Computed values

Q: What does SevenNet-l3i5 (machine-learned potential) give for CdAuGa [Pnma, no. 62]?
A: The energy of formation is -0.18 eV per atom.

Task: estimate the optB88-vdW result for Au4Ag2Cd3 [C2/m] (-2.4% biaxial strain in the (010) plane).
Answer: volume 19.2 Å³ per atom

Q: What does HSE give for KCdCrBr6 [P312, no. 149] (+0.5% biaxial strain in the (0001) plane)?
A: The strain normal to the (0001) plane is -0.666 %.

Q: What does LAK give for KSbSeTe [R3m, no. 160]?
A: The calculated smallest direct gap is 1.562 eV.

Q: What does HSE give for Ag2CdSiS2Se2 [C2, no. 5] (+1.6% uniaxial strain along [010], other dimensions held)?
A: The calculated smallest direct gap is 1.820 eV, the hole mass (harmonic mean over directions) is 1.036 m_e, the energy relative to the unstrained cell is 1.113 meV/atom and the uniaxial stress, positive in tension is 1.105 GPa.

Task: estimate the CHGNet 0.3.0 (machine-learned potential) result for Sr2LaWO6 [C2/m] (remark: without LO-TO splitting).
Answer: top optical phonon 706 cm⁻¹

Task: estimate the HSE result for W4CoAl3 [Cm, no. 8] (on the lattice of Ti4CoAl3).
Answer: net moment 0.27 μB per atom

Task: estimate the HISS result for Rb2Pb3Te5 [C2/m, no. 12].
Answer: mean electron mass 0.23 electron masses

Q: What does EAM (force field) give for Fe5CoPd4 [Cmmm] (remark: without LO-TO splitting)?
A: The top optical phonon is 250 cm⁻¹.

Task: estimate the GGA-PBEsol result for Sn8Se5STe2 [F222, no. 22].
Answer: energy of formation -0.38 eV per atom

Task: estimate the BEEF-vdW result for Pd2AgCu3 [Fddd, no. 70].
Answer: calculated band gap 0.00 eV

Task: estimate the r²SCAN result for LaGdNi4Ga2 [P-6m2, no. 187].
Answer: density of states within about 0.2 eV of the Fermi level 0.591 states/eV per atom, spin polarisation near the Fermi level 2.55 % and largest spin moment on one atom 6.831 μB

Q: What does GGA-PBEsol give for Hf2CoAl3 [Cmmm, no. 65] (on the lattice of Ti2CoAl3)?
A: The mean distance to the nearest neighbour is 2.629 Å and the mean distance from the Hf site to its 12 nearest neighbours is 2.761 Å.

Task: estimate the PBEsol+DMFT result for HfPdMn [I4mm, no. 107].
Answer: largest lasting moment of a d shell in the paramagnet 3.140 μB and largest instantaneous moment of a d shell 3.380 μB

Q: What does r²SCAN give for TiCo2Al2 [R3m, no. 160] (-3% uniaxial strain along [0001])?
A: The density of states within about 0.2 eV of the Fermi level is 0.830 states/eV per atom, the spin polarisation near the Fermi level is -35.00 % and the largest spin moment on one atom is 1.013 μB.

Task: estimate the v2-sregTM result for Zr3HfSe2Te6 [P2/m, no. 10] (+2.4% biaxial strain in the (010) plane).
Answer: density of states within about 0.4 eV of the Fermi level 0.245 states/eV per atom